DFT results

Task: estimate the PBE result for 4H-silicon carbide in P6₃mc, hexagonal (initially P63mc, polymorph 2) (remark: doubtful: it includes the strain energy of another functional's geometry).
Answer: total energy with respect to the P63mc structure (form 1) 0.36 meV/atom

Task: estimate the PBE+D3(BJ) result for hexagonal zinc sulfide in P6₃/mmc, hexagonal (remark: doubtful: it includes the strain energy of another functional's geometry).
Answer: total energy with respect to the P63mc structure (form 1) 275.7 meV/atom